Calculated properties

Cl-decorated bcc W Σ11(113)[1-10] symmetric tilt GB, 1.0 solute atoms per nm² | r2SCAN meta-GGA (remark: this method missed its lab check) | impurity segregation energy at its preferred segregation site, relative to its preferred site in bulk tungsten (negative if bound): -3.28 eV